compound  functional  remark  result
ZrS₂ (0001) (P3̄m1)/MgAs₄ (100) (P4₁2₁2) junction  r²SCAN+rVV10  -  work of interfacial separation 0.286 J m⁻²; shortest distance across the interface 2.44 Å; interfacial dipole energy 0.861 eV
W (110) (Im3̄m)/B₆P (011̄2) (R3̄m) junction  r²SCAN+rVV10  this method failed a lab check: work of separation  work of interfacial separation 4.13 J m⁻²
Pb₂O₃ (100) (P2₁/c)/CaTiO₃ (001) (Pnma) interface  r²SCAN+rVV10 with HSE06 band edges  -  valence-band offset (Pb₂O₃ minus CaTiO₃) 1.43 eV; conduction-band offset (Pb₂O₃ minus CaTiO₃) -0.506 eV
Na₂PtO₂ (001) (Immm)/HfO₂ (100) (P4₂/nmc) junction, lattice match 3  r²SCAN+rVV10  -  work of interfacial separation 1.13 J m⁻²; shortest distance across the interface 2.15 Å; interfacial dipole energy -1.51 eV
K/GaP (001)  r²SCAN with HSE06 band edges  this method failed a lab check: a barrier's change between two contacts on one III–V crystal; this method failed a lab check: a barrier's change between two nitrides or other such compounds on Si or Ge  n-type SBH 0.729 eV; p-type SBH 1.51 eV
Imma SiB3(010) on I-42d CuGaSe2(101)  r²SCAN+rVV10 with HSE06 band edges  -  valence-band offset (SiB₃ minus CuGaSe₂) -0.618 eV; conduction-band offset (SiB₃ minus CuGaSe₂) 0.208 eV
Be on InGaP2(110)  r²SCAN with HSE06 band edges  this method failed a lab check: a barrier's change between two contacts on one III–V crystal; this method failed a lab check: a barrier's change between two nitrides or other such compounds on Si or Ge  n-type SBH 0.604 eV; p-type SBH 1.13 eV
SnWO₄ (010) (Pnna)/MoSe₂ (0001) (P6₃/mmc) interface  r²SCAN+rVV10 with HSE06 band edges  -  valence-band offset (SnWO₄ minus MoSe₂) -0.212 eV; conduction-band offset (SnWO₄ minus MoSe₂) 0.164 eV